DFT results

| Crystal | System | Functional | Remark | Result |
|---|---|---|---|---|
| β-Si3N4(0001) with 6.0 NH2 and 6.0 NH per nm² | reaction N-H* + N-InMe2* → (N)2InMe* + CH4 (later ligand exchange; following N-H* + InMe3 → N-InMe2* + CH4; the grafted In is bonded to one N and two NH2 of the surface), 1.50 nm² cell | transition-state theory on rev-vdW-DF2//r²SCAN+rVV10 | r2SCAN+rVV10 missed its lab check on barriers | log₁₀ k at 100 °C (barrier crossing, k in s⁻¹) -1.9; log₁₀ k at 200 °C (barrier crossing, k in s⁻¹) 1.2; log₁₀ k at 300 °C (barrier crossing, k in s⁻¹) 3.2; log₁₀ k at 400 °C (barrier crossing, k in s⁻¹) 4.7 |
| H-saturated Ge(100)-(2×1) dimer surface, one H per dimer atom | reaction Ge-H* + AlCl3 → Ge-AlCl2* + HCl (ligand exchange on a hydrogen-ended surface), 1.28 nm² surface cell | transition-state theory on ωB97M-V//r²SCAN+rVV10 | not checked against measurements; a higher saddle may lie on the way; other bonds change too | log10(k/s⁻¹) from the adsorbed state at 400 °C 1.1 |
| hydroxylated bixbyite Y2O3(111), with 3.1 bridging OH per nm² | reaction O-Y(MeCp)2* + H2O → O-Y(MeCp)(OH)* + MeCpH (co-reactant's ligand exchange; following O-H* + Y(MeCp)3 → O-Y(MeCp)2* + MeCpH; the grafted Y is bonded to one O and one OH of the surface), 1.94 nm² cell | transition-state theory on RPBE//r²SCAN+rVV10 | r2SCAN+rVV10 missed its lab check on barriers; the barrier may be largely the molecule's release from another site | log10(k/s⁻¹) from the adsorbed state at 400 °C 7.8 |
| anatase TiO<sub>2</sub>(001) ALD starting surface with 4.7 terminal hydroxyls (OH) per nm² | reaction O-Ti(OEt)3* + H2O → O-Ti(OH)(OEt)2* + EtOH (co-reactant's ligand exchange; following O-H* + Ti(OEt)4 → O-Ti(OEt)3* + EtOH; the grafted Ti is bonded to one O and one OH of the surface), 1.28 nm² surface cell | transition-state theory on ωB97M-V//r²SCAN+rVV10 | r2SCAN+rVV10 missed its lab check on barriers | log10(k/s⁻¹) from the adsorbed state at 300 °C 7.2; log10(k/s⁻¹) from the adsorbed state at 400 °C 8.1 |
| α-cristobalite SiO<sub>2</sub>(101) at a hydroxyl coverage of 4.9 nm⁻² (one OH per silanol Si) | reaction Ta-O-H* + LaCp3 → Ta-O-La(C5H5)2* + CpH (next cycle's ligand exchange; following O-H* + TaCl5 → O-TaCl4* + HCl and then O-TaCl4* + H2O → O-TaCl3(OH)* + HCl and then O-TaCl3(OH)* + H2O → O-TaCl2(OH)2* + HCl and then O-TaCl2(OH)2* + H2O → O-TaCl(OH)3* + HCl and then O-TaCl(OH)3* + H2O → O-Ta(OH)4* + HCl; the grafted Ta is bonded to one O and one OH of the surface), 1.63 nm² supercell | transition-state theory on r²SCAN+rVV10 | this method missed its lab check on barriers; the products lie above the transition state | log10(k/s⁻¹) from the adsorbed state at 100 °C 9.4; log10(k/s⁻¹) from the adsorbed state at 200 °C 10.0; log10(k/s⁻¹) from the adsorbed state at 300 °C 10.3; log10(k/s⁻¹) from the adsorbed state at 400 °C 10.6 |
| H:Si(100)-2×1 with both atoms of every dimer singly terminated | reaction Si-H* + Y(MeCp)3 → Si-Y(MeCp)2* + MeCpH (ligand exchange on a hydrogen-ended surface), 1.18 nm² supercell | transition-state theory on r²SCAN+rVV10 | not checked against measurements; the products lie above the transition state | log10(k/s⁻¹) from the adsorbed state at 100 °C -2.1; log10(k/s⁻¹) from the adsorbed state at 200 °C 0.8; log10(k/s⁻¹) from the adsorbed state at 300 °C 2.8; log10(k/s⁻¹) from the adsorbed state at 400 °C 4.1 |
| amorphous Si2N2O with 1.7 NH2, 3.4 OH and 3.4 NH per nm² | reaction NH2* + MeOH → OMe* + NH3 (surface group's replacement), 1.18 nm² supercell | transition-state theory on r²SCAN+rVV10 | not checked against measurements; a more strongly bound state lies off this path; its edge-sharing tetrahedra may be unusually reactive; one patch of a glass that a learned potential made; the gas binds more strongly elsewhere, from where a barrier would be higher | log10(k/s⁻¹) from the adsorbed state at 100 °C -1.6; log10(k/s⁻¹) from the adsorbed state at 200 °C 1.3; log10(k/s⁻¹) from the adsorbed state at 300 °C 3.2; log10(k/s⁻¹) from the adsorbed state at 400 °C 4.6 |
| bare Al(111) surface | reaction AlHMe2 → AlMe2* + H* (dissociative adsorption), 1.10 nm² surface cell | transition-state theory on RPBE//r²SCAN+rVV10 | r2SCAN+rVV10 missed its lab check on barriers | log10(k/s⁻¹) from the adsorbed state at 100 °C 6.1; log10(k/s⁻¹) from the adsorbed state at 200 °C 7.7; log10(k/s⁻¹) from the adsorbed state at 300 °C 8.8; log10(k/s⁻¹) from the adsorbed state at 400 °C 9.6 |
| hydroxylated wurtzite ZnO(10-10) with 3.0 terminal OH, 3.0 bridging OH and 3.0 H<sub>2</sub>O per nm² | reaction O-H* + AlMe3 → O-AlMe2* + CH4 (first ligand exchange), 1.34 nm² surface cell | transition-state theory on rev-vdW-DF2//r²SCAN+rVV10 | r2SCAN+rVV10 missed its lab check on barriers | log10(k/s⁻¹) from the adsorbed state at 100 °C 8.1; log10(k/s⁻¹) from the adsorbed state at 200 °C 9.2; log10(k/s⁻¹) from the adsorbed state at 300 °C 9.9; log10(k/s⁻¹) from the adsorbed state at 400 °C 10.4 |
| hydroxylated monoclinic HfO2(-111), with 2.3 terminal OH, 2.3 bridging OH and 2.3 H2O per nm² | reaction O-H* + AlCl3 → O-AlCl2* + HCl (first ligand exchange), 1.31 nm² cell | transition-state theory on HSE06-D3(BJ)//r²SCAN+rVV10 | r2SCAN+rVV10 missed its lab check on barriers; other bonds change too; the products lie above the transition state | log10(k/s⁻¹) from the adsorbed state at 100 °C 3.7; log10(k/s⁻¹) from the adsorbed state at 200 °C 5.6; log10(k/s⁻¹) from the adsorbed state at 300 °C 6.9; log10(k/s⁻¹) from the adsorbed state at 400 °C 7.8 |
| hydroxylated α-Al<sub>2</sub>O<sub>3</sub>(0001) surface (15.3 bridging OH nm⁻²) | reaction O-H* + VO(OiPr)3 → O-VO(OiPr)2* + iPrOH (first ligand exchange), 1.37 nm² surface cell | transition-state theory on rev-vdW-DF2//r²SCAN+rVV10 | r2SCAN+rVV10 missed its lab check on barriers | log10(k/s⁻¹) from the adsorbed state at 100 °C 0.4; log10(k/s⁻¹) from the adsorbed state at 200 °C 2.9; log10(k/s⁻¹) from the adsorbed state at 300 °C 4.6; log10(k/s⁻¹) from the adsorbed state at 400 °C 5.7 |
| otherwise clean Si(001)-2×1 | reaction F* + H* → HF(g) (recombinative desorption) at neighbouring atoms of two dimers in one row (Si-F and Ge-H), 2.36 nm² cell | transition-state theory on RPBE//r²SCAN+rVV10 | r2SCAN+rVV10 missed its lab check on barriers; the reference surface relaxed to a lower form | log₁₀ k at 400 °C (barrier crossing, k in s⁻¹) -2.8; log₁₀ k at 600 °C (barrier crossing, k in s⁻¹) 0.9; log₁₀ k at 800 °C (barrier crossing, k in s⁻¹) 3.2; log₁₀ k at 1000 °C (barrier crossing, k in s⁻¹) 4.8 |